Simulation summary

| Formula | Symmetry | Case | Method | Result |
|---|---|---|---|---|
| intermetallic Ta2Ir2Au | P4/mbm, #127 | Ti substituting for Ta (Ti_Ta), dopant: Ti, 25% | optB88-vdW | density of states N(E) averaged over approximately E_F ± 0.4 eV 0.610 states/eV per atom |
| indium gallium aluminum nitride In3GaAl3N7 | Cm, #8 | - | PET-MAD-S 1.6 (machine-learned potential) | volume per atom 13 Å3/atom |